Crystal; Case; Method; Remark; d_W–Ge (4 nearest Ge) [Å]
zinc-blende Ge0.5Si0.5; W_Si, ordered cell, defect charge -1, 1 unpaired spin; HSE06 hybrid DFT; from a small supercell, whose images affect the defect strongly; 2.44